DFT results

formula	space group	case	functional	result
Pd2Pt3	I4/mmm	-	EAM (force field)	lowest ω_opt(Γ) (< 0 if imaginary) 62.25 1/cm
Sc3O	R-3c	(10-10) surface plane, 6.4 Å film	DFT-LDA	density of states within about 0.2 eV of the Fermi energy 1.226 states/eV per atom
ThLi2K2S4	C2/m	calcium atom occupying a potassium lattice site, 1 in 8	DD-RSH-CAM	computed HOMO-LUMO energy gap ΔE_HL 0.000 eV
CoSrSi	P4/nmm	neutral vacancy on the silicon sublattice, 24-atom cell, from the pure elements	GGA-PBEsol	formation energy 3.43 eV